Simulation summary

crystal & case & method & remark & initial-state Ga 1s core-level binding energy shift relative to the Ga average in the defect-free film [eV] & initial-state Ga 1s core-level binding energy shift relative to the same atom in the defect-free structure [eV] \\
\hline
low-density amorphous InGaZnO₄ (5.53 g/cm³) & Ga atom (bonded to 4 O; 3.89 Å from the defect) at an O vacancy holding one H (charge -1; as H on metal; the missing O was bonded to 1 Ga and 3 Zn; nearest metals Zn at 2.0 Å, Ga at 2.2 Å, Zn at 2.5 Å, Zn at 2.5 Å and Zn at 2.7 Å) & r²SCAN & not checked against measurements; a learned potential made the glass; it may ionize in a larger cell; metals trap two of the electrons, and in HSE06 such forms are almost never as stable as charge +1; without the cell's charged background, about 0.2 eV higher per unit of positive charge; with the core hole its sign may differ & 0.15 & -0.19 \\
amorphous multicomponent oxide with In, Ga and Zn cations in a mole ratio of 1:2:1 & Ga atom (bonded to 4 O; 2.95 Å from the defect) at an O vacancy holding two H (charge 0; as two H on metals; the missing O was bonded to 1 In, 2 Ga and 1 Zn; nearest metals Zn at 1.9 Å, Ga at 2.0 Å, In at 2.2 Å, Ga at 3.0 Å and Ga at 3.2 Å) & r²SCAN & not checked against measurements; a learned potential made the glass; includes a lasting rearrangement of the glass; with the core hole its sign may differ & -0.09 & 0.11 \\
amorphous multicomponent oxide with In, Ga and Zn cations in a mole ratio of 1:3:2 & Ga atom (bonded to 4 O; 3.64 Å from the defect) at an O vacancy (charge 0; the missing O was bonded to 2 In, 1 Ga and 1 Zn; nearest metals In at 1.8 Å, In at 1.9 Å, Ga at 2.2 Å, Zn at 2.5 Å and Ga at 3.6 Å) & r²SCAN & not checked against measurements; a learned potential made the glass; with the core hole its sign may differ & 0.15 & -0.03 \\
amorphous In-Ga-Zn oxide (In:Ga:Zn = 3:2:1) & Ga atom (with a share of the trapped electrons; neighbours O at 1.89, 1.91 and 1.94 Å; nearest metal Zn at 2.70 Å; 1.74 Å from the defect) at an O vacancy (charge 0; the missing O was bonded to 2 In, 1 Ga and 1 Zn; nearest metals Zn at 1.7 Å, Ga at 1.7 Å, In at 2.6 Å, In at 3.0 Å and In at 3.7 Å) & r²SCAN & not checked against measurements; a learned potential made the glass; with the core hole its sign may differ & -0.07 & 0.01 \\
amorphous form of Ga₂O₃ & Ga atom (bonded to 4 O and 1 H; to 4 O without the defect; 1.75 Å from the defect) at interstitial H (charge -1; as H on metal; nearest metals Ga at 1.7 Å, Ga at 1.8 Å, Ga at 2.6 Å, Ga at 3.2 Å and Ga at 3.4 Å) & r²SCAN & not checked against measurements; a learned potential made the glass; usually not the lowest form at this charge; without the cell's charged background, about 0.2 eV higher per unit of positive charge; with the core hole its sign may differ & -0.47 & -0.14 \\
amorphous multicomponent oxide with In, Ga and Zn cations in a mole ratio of 1:4:1 & Ga atom (bonded to 5 O; 2.83 Å from the defect) at an O vacancy holding one H (charge -1; as H on metal; the missing O was bonded to 3 Ga; nearest metals Ga at 1.8 Å, Ga at 2.2 Å, Ga at 2.4 Å, Ga at 2.8 Å and Zn at 3.2 Å) & r²SCAN & not checked against measurements; a learned potential made the glass; it may ionize in a larger cell; metals trap two of the electrons, and in HSE06 such forms are almost never as stable as charge +1; without the cell's charged background, about 0.2 eV higher per unit of positive charge; with the core hole its sign may differ & 0.01 & -0.16 \\
amorphous Ga-Zn oxide (Ga:Zn = 1:5) & Ga atom (with a share of the trapped electrons; neighbours O at 1.90, 1.93 and 1.97 Å; nearest metal Zn at 2.41 Å; 2.93 Å from the defect) at an O vacancy holding one H (charge -1; as H on metal; the missing O was bonded to 1 Ga and 2 Zn; nearest metals Zn at 1.8 Å, Zn at 2.1 Å, Zn at 2.7 Å, Zn at 2.7 Å and Ga at 2.9 Å) & r²SCAN & not checked against measurements; a learned potential made the glass; metals trap two of the electrons, and in HSE06 such forms are almost never as stable as charge +1; without the cell's charged background, about 0.2 eV higher per unit of positive charge; with the core hole its sign may differ & 0.15 & 0.36 \\
amorphous multicomponent oxide with In, Ga and Zn cations in a mole ratio of 2:1:1 & Ga atom (bonded to 4 O; 2.76 Å from the defect) at an O vacancy holding two H (charge 0; as two H on metals; the missing O was bonded to 1 In, 1 Ga and 1 Zn; nearest metals Zn at 1.5 Å, Ga at 2.0 Å, In at 2.2 Å, Ga at 2.8 Å and Zn at 3.7 Å) & r²SCAN & not checked against measurements; a learned potential made the glass; with the core hole its sign may differ & 0.34 & -0.08 \\
a-InGaO (In:Ga = 1:5) & Ga atom (bonded to 5 O; 3.95 Å from the defect) at interstitial H (charge -1; as a hydroxyl; nearest metals Ga at 2.6 Å, Ga at 2.6 Å, Ga at 2.7 Å, Ga at 2.8 Å and Ga at 2.8 Å) & r²SCAN & not checked against measurements; a learned potential made the glass; metals trap two of the electrons, and in HSE06 such forms are almost never as stable as charge +1; includes a lasting rearrangement of the glass; without the cell's charged background, about 0.2 eV higher per unit of positive charge; with the core hole its sign may differ & -0.06 & 0.02 \\